## wurtzite GaN (P63mc), Mn on Ga's site next to a vacancy of N, charge +2, spin 3/2, about Cs symmetry, nucleus: N with 1 Mn at 1.91 Å and 3 Ga at 1.98 to 1.99 Å, 1.91 Å from the atom with the most spin
r2SCAN on HSE06 geometries results
remark: may be spin-contaminated
¹⁴N nuclear quadrupole coupling constant: 0.95 MHz
atomic spin population (Voronoi partitioning): -0.048 electrons

## 2H-AlN, nitrogen vacancy defect neighboring a silicon dopant on an aluminum site (Vac$_{\mathrm{N}}$–Si$_{\mathrm{Al}}$), charge -3, spin 1/2, about Cs symmetry, nucleus: N with 4 Al at 1.88 to 1.93 Å, 3.8 Å from the atom with the most spin, mean of 2 alike
r2SCAN on HSE06 geometries results
¹⁴N nuclear quadrupole coupling constant: 0.07 MHz
atomic spin population (Voronoi partitioning): 0.035 electrons